First-principles data

Os3IrB4 [Pmm2]
functional: r2SCAN meta-GGA
density: 16.10 g/cm³
E_hull (compound itself excluded from the hull): 20 meV per atom
cohesive energy Ec: 7.28 eV per atom
N(EF): 0.22 per eV per atom

L12 PdCu3 [Pm-3m]
functional: GGA-PBE
density: 9.58 g/cm³
E_hull (compound itself excluded from the hull): -21 meV per atom
cohesive energy Ec: 3.67 eV per atom
N(EF): 0.42 per eV per atom

KSnF3 [Pnma]
functional: r2SCAN meta-GGA
density: 3.74 g/cm³
E_hull (compound itself excluded from the hull): 48 meV per atom
cohesive energy Ec: 4.01 eV per atom

Pr2Pd3Ge5 [Ibam]
functional: r2SCAN meta-GGA
density: 8.32 g/cm³
E_hull (compound itself excluded from the hull): -10 meV per atom
N(EF): 0.30 per eV per atom

Sr2Rh5B4 [Fmmm]
functional: r2SCAN meta-GGA
density: 7.76 g/cm³
E_hull (compound itself excluded from the hull): 1 meV per atom
cohesive energy Ec: 5.69 eV per atom
N(EF): 0.41 per eV per atom

Ag2BeCl4 [Fd-3m]
functional: r²SCAN+rVV10
density: 4.27 g/cm³
E_hull (compound itself excluded from the hull): 42 meV per atom
cohesive energy Ec: 3.29 eV per atom

Ca2Ir3Si [R-3m]
functional: r2SCAN meta-GGA
density: 11.02 g/cm³
E_hull (compound itself excluded from the hull): 59 meV per atom
cohesive energy Ec: 5.73 eV per atom
N(EF): 0.56 per eV per atom

GdPt [Pnma]
functional: r2SCAN meta-GGA
density: 12.94 g/cm³
E_hull (compound itself excluded from the hull): -94 meV per atom
cohesive energy Ec: 6.13 eV per atom
N(EF): 0.53 per eV per atom

BaPdAl [P63/mmc]
functional: r2SCAN meta-GGA
density: 5.33 g/cm³
cohesive energy Ec: 3.78 eV per atom
N(EF): 0.727 per eV per atom

CsNi4S4 [Cmmm]
functional: GGA-PBE
density: 3.92 g/cm³
E_hull (compound itself excluded from the hull): 47 meV per atom
cohesive energy Ec: 4.08 eV per atom
N(EF): 1.20 per eV per atom

EuFe2P2 [I4/mmm]
functional: r2SCAN meta-GGA
density: 6.53 g/cm³
E_hull (compound itself excluded from the hull): -72 meV per atom
cohesive energy Ec: 4.48 eV per atom
N(EF): 0.25 per eV per atom

Ni5GeTe2 [I4/mmm]
functional: r²SCAN+rVV10
density: 8.10 g/cm³
E_hull (compound itself excluded from the hull): -18 meV per atom
cohesive energy Ec: 4.46 eV per atom
N(EF): 0.49 per eV per atom

B2 RhAl [Pm-3m], treated as non-magnetic
functional: r2SCAN meta-GGA
density: 8.18 g/cm³
cohesive energy Ec: 5.68 eV per atom
N(EF): 0.214 per eV per atom
observed: RhAl (Pm-3m): density 8.1 g/cm³ (X-ray)

CaPtAlSi2 [I4mm]
functional: r2SCAN meta-GGA
density: 5.74 g/cm³
cohesive energy Ec: 4.80 eV per atom
N(EF): 0.27 per eV per atom

ScAlCO [P3m1]
functional: r²SCAN+rVV10
density: 3.59 g/cm³
cohesive energy Ec: 6.58 eV per atom

LaAuPb [P-62m], treated as non-magnetic
functional: r2SCAN meta-GGA
density: 11.08 g/cm³
cohesive energy Ec: 4.14 eV per atom
N(EF): 0.618 per eV per atom

YTe5 [Cmcm]
functional: r²SCAN+rVV10
density: 5.60 g/cm³
E_hull (compound itself excluded from the hull): 102 meV per atom
cohesive energy Ec: 3.43 eV per atom
N(EF): 0.28 per eV per atom

C15 HfW2 [Fd-3m]
functional: GGA-PBE
density: 16.40 g/cm³
E_hull (compound itself excluded from the hull): -165 meV per atom
cohesive energy Ec: 7.90 eV per atom
N(EF): 0.41 per eV per atom
observed: density 17.03 g/cm³ (Cu2Mg type)

MgAl2O4 spinel
functional: r²SCAN+rVV10
density: 3.60 g/cm³
E_hull (compound itself excluded from the hull): -33 meV per atom
cohesive energy Ec: 6.26 eV per atom
observed: density 3.55 g/cm³ (spinel), cohesive energy 6.101 eV per atom

ThPt3B [P4mm]
functional: r²SCAN+rVV10
density: 16.68 g/cm³
E_hull (compound itself excluded from the hull): -51 meV per atom
cohesive energy Ec: 7.21 eV per atom
N(EF): 0.50 per eV per atom

BaCO3 [R3m]
functional: r2SCAN meta-GGA
density: 4.38 g/cm³
cohesive energy Ec: 6.06 eV per atom
observed: BaCO3 (witherite, Pnma): density 4.29 g/cm³

LaIr3B2 [P6/mmm]
functional: r2SCAN meta-GGA
density: 14.68 g/cm³
E_hull (compound itself excluded from the hull): 41 meV per atom
cohesive energy Ec: 6.97 eV per atom
N(EF): 0.33 per eV per atom

LaMo3B3 [Pm-3n]
functional: r2SCAN meta-GGA
density: 6.96 g/cm³
E_hull (compound itself excluded from the hull): 605 meV per atom
cohesive energy Ec: 5.47 eV per atom
N(EF): 0.67 per eV per atom

OsPS [P21/c]
functional: r2SCAN meta-GGA
density: 9.12 g/cm³
E_hull (compound itself excluded from the hull): -91 meV per atom
cohesive energy Ec: 5.46 eV per atom
observed: density 9.24 g/cm³ (arsenopyrite type, 298 K, X-ray density)